Computed values

Ba2Zn3Ga (space group No. 25)
functional: optB88-vdW
remark: doubtful: it includes the strain energy of another functional's geometry
enthalpy of formation: -0.33 eV/atom

TiMoSeTe3 (space group No. 156)
functional: DFT (r2SCAN)
remark: doubtful: it includes the strain energy of another functional's geometry
enthalpy of formation: -0.56 eV/atom